## γ-tellurium dioxide, vanadium-on-Te substitution, sublattice concentration 1/8
r²SCAN+D3(BJ)-ATM results
calculated widest band gap in the vicinity of the Fermi level: 1.353 eV
calculated E_LUMO − E_HOMO: 1.215 eV
experimental value: undoped TeO2 (α, P41212): optical gap 3.75 eV